Simulation summary

Crystal  Space group  Method  E_f [eV/atom]
KLaHf₂Se₆  P4/mmm  revPBE  -1.3
titanium orthosilicate  Cmmm  DFT (PBEsol)  -2.9